According to DFT-r2SCAN, AgInGa2 (space group C2/m) has a zz component of the Ag electric-field-gradient tensor in its principal axis system of -5.53 ×10²¹ V/m², an electric field gradient asymmetry η at the silver nucleus of 0.15, a zz component of the In electric-field-gradient tensor in its principal axis system of -8.92 ×10²¹ V/m², an electric field gradient asymmetry η at the indium nucleus of 0.51, a magnitude of e²qQ/h at the In site of 167 MHz and a highest zero-field quadrupole resonance frequency of the In nuclei of 27.2 MHz. At the DFT-r2SCAN level, Ba2LaIrO6 (space group C2/m) shows a volume per atom of 15.7 Å³ per atom. According to DFT-r2SCAN, Ta4GaC2As (space group P-6m2) has a real permittivity ε′ at 633 nm of 4.1 and an imaginary part of the dielectric function at 633 nm of 20. At the DFT-r2SCAN level, BaCuAl2 (space group R-3m) shows a real permittivity ε′ at 633 nm of 1.4 and an imaginary part of the dielectric function at 633 nm of 11.